compound & space group & case & theory & remark & result \\
\hline
Pt2SSe3 & - & ultrathin sheet, biaxial in-plane strain ε = +2.4% & PET-OMat-S (machine-learned potential) & - & strain energy 11.62 meV atom⁻¹; mean in-plane 2D stress (positive = tensile) 1.881 N/m \\
AuCuSn2 & Imm2 & -1% uniaxial strain along [010] & MACE-MPA-0 (machine-learned potential) & - & strain energy 0.660 meV atom⁻¹; σ (uniaxial, tension positive) -0.991 GPa \\
orthorhombic MgZn3O4 & Amm2, #38 & +0.75% uniaxial deformation along [001] & CHGNet 0.3.0 (machine-learned potential) & - & strain energy 0.146 meV atom⁻¹; σ (uniaxial, tension positive) 0.532 GPa \\
cubic cadmium telluride & - & -1% uniaxial deformation along [111] & PBE+D3(BJ) & - & strain energy 0.523 meV atom⁻¹; σ (uniaxial, tension positive) -0.457 GPa \\
rhombohedral HfZr4N5 & R-3m, #166 & -1.5% uniaxial deformation along [0001] & PET-MAD-S 1.6 (machine-learned potential) & - & strain energy 2.209 meV atom⁻¹; σ (uniaxial, tension positive) -3.850 GPa \\
rhombohedral SnSi6Ge7 & R3m, #160 & +1% uniaxial deformation along [0001] & PBEsol & - & strain energy 0.963 meV atom⁻¹; σ (uniaxial, tension positive) 1.477 GPa \\
trigonal Ti2CN & P-3m1, #164 & +0.75% uniaxial deformation along [0001] & MACE-MPA-0 (machine-learned potential) & - & strain energy 0.836 meV atom⁻¹; σ (uniaxial, tension positive) 3.624 GPa \\
orthorhombic ZrMoGeSi3 & Amm2, #38 & -2.25% strain along [100], no Poisson relaxation & PET-OMAD-S (machine-learned potential) & - & strain energy 6.945 meV atom⁻¹; σ (uniaxial, tension positive) -6.723 GPa \\
hexagonal TaV4WC6 & P-6, #174 & (0001) biaxial strain, ε = -0.8% & PET-OMat-S (machine-learned potential) & - & strain energy 2.350 meV atom⁻¹; mean in-plane stress (negative in compression) -4.820 GPa \\
orthorhombic CdHg2Zn2Te5 & Imm2, #44 & +2.25% strain along [100], no Poisson relaxation & r2SCAN & - & strain energy 3.495 meV atom⁻¹; σ (uniaxial, tension positive) 1.508 GPa \\
rhombohedral In3GaP3As & R3m, #160 & (0001) biaxial strain, ε = -2% & PBE & - & strain energy 8.470 meV atom⁻¹; mean in-plane stress (negative in compression) -2.684 GPa \\
B1 lead telluride & - & (001) biaxial strain, ε = -0.5% & PBE & - & strain energy 0.644 meV atom⁻¹; mean in-plane stress (negative in compression) -0.551 GPa \\
triclinic Hf2SnSiO8 & P-1, #2 & (010) biaxial strain, ε = -0.5% & PBEsol & - & strain energy 0.780 meV atom⁻¹; mean in-plane stress (negative in compression) -1.947 GPa \\
tetragonal Nd2BiO2 & I4/mmm, #139 & (001) biaxial strain, ε = -1% & SevenNet-l3i5 (machine-learned potential) & - & strain energy 2.268 meV atom⁻¹; mean in-plane stress (negative in compression) -1.610 GPa \\
Pt2Mo-type VNi2 & Immm & -2% uniaxial strain along [100] & PET-OMAD-S (machine-learned potential) & - & strain energy 3.412 meV atom⁻¹; σ (uniaxial, tension positive) -5.247 GPa \\
orthorhombic TiSiS2 & Pmm2, #25 & +1% uniaxial deformation along [100] & LDA & doubtful: it includes the strain energy of another functional's geometry & strain energy 1.181 meV atom⁻¹ \\